Calculated properties

TiSiO4 (Cmmm)
functional: DFT (r2SCAN)
transverse sound velocity vt of the polycrystalline aggregate: 6.146 km/s
θD from the mean sound velocity: 973.4 K

Ta2Nb2Ru5Co (P-1)
functional: PET-OMat-S (machine-learned potential)
transverse sound velocity vt of the polycrystalline aggregate: 2.809 km/s
θD from the mean sound velocity: 377.4 K

ZnIrF6 (R-3)
functional: DFT (PBEsol)
transverse sound velocity vt of the polycrystalline aggregate: 1.934 km/s
θD from the mean sound velocity: 274.1 K

Mg3ZnSeS2Te (C2)
functional: PET-OMat-S (machine-learned potential)
transverse sound velocity vt of the polycrystalline aggregate: 2.369 km/s
θD from the mean sound velocity: 268.0 K

Zn2Si2P3Sb (C2)
functional: DFT (PBEsol)
transverse sound velocity vt of the polycrystalline aggregate: 3.418 km/s
θD from the mean sound velocity: 412.6 K

Ni5Pd (P4/mmm)
functional: DFT (PBEsol)
transverse sound velocity vt of the polycrystalline aggregate: 3.125 km/s
θD from the mean sound velocity: 465.6 K

SmFe2C2 (I4/mmm)
functional: DFT (PBEsol)
transverse sound velocity vt of the polycrystalline aggregate: 3.306 km/s
θD from the mean sound velocity: 483.2 K

Cu3AsSeS3 (Aem2)
functional: MACE-MPA-0 (machine-learned potential)
transverse sound velocity vt of the polycrystalline aggregate: 2.136 km/s
θD from the mean sound velocity: 265.6 K

TiTaNiGa5 (P4/mmm), on the lattice of TiTaNiAl5
functional: DFT (r2SCAN)
transverse sound velocity vt of the polycrystalline aggregate: 2.896 km/s
θD from the mean sound velocity: 387.6 K

Cu2CdGeTe4 (Ama2)
functional: MACE-MPA-0 (machine-learned potential)
transverse sound velocity vt of the polycrystalline aggregate: 1.408 km/s
θD from the mean sound velocity: 151.8 K

Ti2Ir2Co2ZnGa (P-4m2)
functional: DFT (PBEsol)
transverse sound velocity vt of the polycrystalline aggregate: 2.143 km/s
θD from the mean sound velocity: 306.1 K

FeGaAl (P42/mmc)
functional: DFT (r2SCAN)
remark: not the ground state
transverse sound velocity vt of the polycrystalline aggregate: 3.574 km/s
θD from the mean sound velocity: 475.3 K

AuAg (P21/m)
functional: DFT (PBEsol)
transverse sound velocity vt of the polycrystalline aggregate: 1.556 km/s
θD from the mean sound velocity: 204.3 K

Ir7Sn (Fm-3m)
functional: rev-vdW-DF2
transverse sound velocity vt of the polycrystalline aggregate: 2.924 km/s
θD from the mean sound velocity: 392.7 K

Pb3HgSSe3 (Cm)
functional: DFT (r2SCAN)
transverse sound velocity vt of the polycrystalline aggregate: 1.448 km/s
θD from the mean sound velocity: 155.4 K

MgTiZnGa (Pmmm)
functional: DFT (PBEsol)
transverse sound velocity vt of the polycrystalline aggregate: 3.366 km/s
θD from the mean sound velocity: 442.7 K